Calculated properties

formula  space group  case  method  remark  formation energy [eV]
rhombohedral NiTeS2  R-3m, rhombohedral  neutral S vacancy (V(S)), 28-atom cell, chemical potentials of the pure elements  PBEsol  doubtful: a reported test of magnetic order or of stability may not show what is said of it  0.89
rhombohedral Hf2InCuO6  R3, rhombohedral  neutral In-on-Hf antisite defect (In(Hf)) (site 1 of 2), 40-atom cell, chemical potentials of the pure elements  HSE06+D3(BJ)  doubtful: it includes the strain energy of another functional's geometry  6.63